First-principles data

Formula & Space group & Case & Method & Remark & Result & lab value \\
\hline
ReVMo2Te8 & Imm2 & - & r²SCAN+rVV10 & - & lattice constant a 3.529 Å; lattice constant b 28.23 Å; lattice constant c 6.127 Å & - \\
rutile stannic oxide & - & Zn at the Sn position (Zn_{Sn}), 1-in-8 replacement & DFT-r2SCAN & - & lattice constant a 4.758 Å; lattice constant c 3.192 Å; mean distance from the doped site to its 6 nearest neighbours 2.047 Å; change in volume per atom -0.818 % & - \\
Nb2PtS4Se2 & C2/m & - & r²SCAN+rVV10 & - & lattice constant a 12.25 Å; lattice constant b 3.312 Å; lattice constant c 9.968 Å & - \\
Pt4S2Se5Te & P3m1 & - & r²SCAN+D3(BJ) & - & lattice constant a 3.724 Å; lattice constant c 20.73 Å & - \\
ordered Mg0.2Hg0.8Se & I-4m2 & - & DFT-r2SCAN & - & lattice constant a 4.361 Å; lattice constant c 30.45 Å; density 7.005 g/cm³; mean distance to the nearest neighbour 2.649 Å; shortest distance between two atoms 2.579 Å & - \\
enargite-type copper(I) tetrathiophosphate & - & Si at the S position (Si_{S}) (site 2 of 3), 1-in-16 replacement & DFT-r2SCAN & - & lattice constant a 7.103 Å; lattice constant b 6.361 Å; lattice constant c 6.102 Å; mean distance from the doped site to its 4 nearest neighbours 2.264 Å; change in volume per atom 0.525 % & - \\
AlTa3 & Cmcm & - & DFT-r2SCAN & - & lattice constant a 6.214 Å; lattice constant b 9.561 Å; lattice constant c 4.669 Å; density 13.65 g/cm³; mean distance to the nearest neighbour 2.782 Å; shortest distance between two atoms 2.769 Å & - \\
orthorhombic potassium niobium oxide & - & - & DFT-r2SCAN & - & lattice constant a 3.966 Å; lattice constant b 5.716 Å; lattice constant c 5.742 Å & a = 4.007 Å (perovskite, on the paper's own axes) \\
Ga3NiLa & I4mm & Ba at the La position (Ba_{La}), 1-in-5 replacement & DFT-r2SCAN & - & lattice constant a 4.313 Å; lattice constant c 10.26 Å; mean distance from the doped site to its 17 nearest neighbours 3.374 Å; change in volume per atom 1.912 % & - \\
HgCuSeBr & Pmma & Sb at the Hg position (Sb_{Hg}) (site 2 of 2), 1-in-8 replacement & DFT-r2SCAN & - & lattice constant a 9.815 Å; lattice constant b 4.342 Å; lattice constant c 9.823 Å; mean distance from the doped site to its 2 nearest neighbours 2.769 Å; change in volume per atom 0.015 % & - \\
W2Nb2S5Se3 & Pm & Cl at the S position (Cl_{S}) (site 2 of 5), 1-in-10 replacement & r²SCAN+D3(BJ) & - & lattice constant a 5.723 Å; lattice constant b 3.293 Å; lattice constant c 12.50 Å; mean distance from the doped site to its 3 nearest neighbours 2.510 Å; change in volume per atom -0.181 % & - \\
TiCs2F4Cl2 & C2/m & S at the Cl position (S_{Cl}), 1-in-8 replacement & DFT-PBEsol & doubtful: the cells may differ in a second way, such as a distortion that only some of them made, so their differences needn't come from the stated change & lattice constant a 11.18 Å; lattice constant b 6.814 Å; lattice constant c 7.372 Å; change in volume per atom 7.080 % & - \\
CoBa2N2 & - & film with its surfaces parallel to the (001) planes, slab thickness of about 13 Å, surface indexed in the ordered cell & DFT-PBEsol & - & lattice constant a 4.015 Å; mean distance to the nearest neighbour 2.154 Å; height between the outermost atoms 10.06 Å & - \\
IrNiCuAl & - & (110) film, about 8 Å thick & DFT-PBEsol & - & lattice constant a 4.110 Å; lattice constant b 5.812 Å; mean distance to the nearest neighbour 2.481 Å; height between the outermost atoms 6.569 Å & - \\
Ga2Cu9Sc & C2/m & Cd at the Ga position (Cd_{Ga}), 1-in-6 replacement & DFT-r2SCAN & - & lattice constant a 8.420 Å; lattice constant b 4.863 Å; lattice constant c 8.348 Å; mean distance from the doped site to its 16 nearest neighbours 2.923 Å; change in volume per atom 0.868 % & - \\
WC-type niobium mononitride & P-6m2 & Sc at the Nb position (Sc_{Nb}), 1-in-18 replacement & DFT-r2SCAN & - & lattice constant a 2.959 Å; lattice constant c 2.868 Å; mean distance from the doped site to its 6 nearest neighbours 2.266 Å; change in volume per atom 0.122 % & - \\